First-principles data

At the DFT (PBE) level, Ge3LaMn [P63/mmc, No. 194] shows a largest atom-resolved magnetic moment of 2.30 Bohr magnetons, a spontaneous magnetization of 0.24 T, a magnitude of the spin polarization at the Fermi level of 10 % and an energetic preference for ferromagnetism over the lowest-lying alternative ordering of 19 meV per magnetic atom.

In experiments on CaMn2O4 (orthorhombic, Pbcm), the ordered moment is 3.6 μB (for Mn, 4.2 K). According to r2SCAN+U, spinel CaMn2O4 [I41/amd, No. 141] has a largest atom-resolved magnetic moment of 3.34 Bohr magnetons, a spontaneous magnetization of 0.00 T and an energetic preference for ferromagnetism over the lowest-lying alternative ordering of -39.6 meV per magnetic atom.

According to r2SCAN meta-GGA, AgAs2Li3Mn [I212121, No. 24] has a largest atom-resolved magnetic moment of 4.08 Bohr magnetons, a spontaneous magnetization of 0.00 T and an energetic preference for ferromagnetism over the lowest-lying alternative ordering of -146 meV per magnetic atom.

At the r2SCAN meta-GGA level, K3MnO3 [P-1, No. 2] shows a largest atom-resolved magnetic moment of 2.97 Bohr magnetons, a spontaneous magnetization of 0.00 T and an energetic preference for ferromagnetism over the lowest-lying alternative ordering of -45 meV per magnetic atom.

At the r2SCAN+U level, LiFe2F6 [P42nm] shows a largest atom-resolved magnetic moment of 4.08 Bohr magnetons, a spontaneous magnetization of 0.00 T and an energetic preference for ferromagnetism over the lowest-lying alternative ordering of -36 meV per magnetic atom.

According to DFT (PBE), Gd4P2Se3 [Immm, No. 71] has a largest atom-resolved magnetic moment of 6.91 Bohr magnetons, a spontaneous magnetization of 0.00 T and an energetic preference for ferromagnetism over the lowest-lying alternative ordering of -5 meV per magnetic atom.

At the r2SCAN meta-GGA level, Fe3Si5U2 [Ibam, No. 72] shows a largest atom-resolved magnetic moment of 2.06 Bohr magnetons, a spontaneous magnetization of 0.00 T and a magnitude of the spin polarization at the Fermi level of 0.0 %.

At the r2SCAN meta-GGA level, CoZn [Pm-3m, No. 221] shows a largest atom-resolved magnetic moment of 1.56 Bohr magnetons, a spontaneous magnetization of 0.00 T, a magnitude of the spin polarization at the Fermi level of 0.0 % and an energetic preference for ferromagnetism over the lowest-lying alternative ordering of -88.3 meV per magnetic atom.